crystal  space group  case  functional  remark  result
wurtzite-type GaN with zinc substituted on 8.33% and zirconium on 8.33% of the cation sites  -  (0001) film, in-plane biaxial strain +2%, a single quasi-random Ga40Zn4Zr4N48 configuration, best (lowest) unconstrained path found for reversing P in 48 f.u.  r2SCAN+rVV10  -  V_TS per cation 24.19 Å3; lattice parameter ratio c/a of the transition-state structure 1.572; calculated electronic band gap (at the transition state) 1.70 eV
Si(100)-(2×1), with one H on each dimer atom  -  reaction Si-H* + Sn(iPr)(NMe2)3 → Si-Sn(iPr)(NMe2)2* + HNMe2 (ligand exchange on a hydrogen-ended surface), 1.18 nm² cell  HSE06-D3(BJ)//r2SCAN+rVV10 with a ωB97M-V cluster correction  not checked against measurements; includes a rearrangement after desorption  energy change on desorption of the product molecule (adsorbed → gas) -0.46 eV
pristine (0001) facet of β-phase Si3N4  -  C atom (bonded to 2 H and C, and to Si of the surface) of intact adsorbed C2H4, surface concentration Γ = 0.67 nm⁻²  r2SCAN+rVV10  the surface is metastable, as it has a lower form  minimum C–H bond length 1.09 Å; C-H bond length (max) 1.10 Å; C–C bond length 1.53 Å; interatomic distance of the C-Si bond (adsorbate to substrate) 1.89 Å; height relative to the topmost heavy atom of the surface before adsorption 1.3 Å
cubic Sc2O3  Ia-3  Fe atom occupying a Sc lattice site (Fe(Sc)), lattice site of multiplicity 8 and Wyckoff letter a, bonded to 6 O, bond lengths averaging 2.12 Å  r2SCAN with HSE06 band edges  this method missed its lab check  highest thermodynamically stable charge state 2 e